At the SevenNet-l3i5 (machine-learned potential) level, Ti6NO (R-3) (remark: without LO-TO splitting) shows a top zone-centre optical mode of 476 1/cm.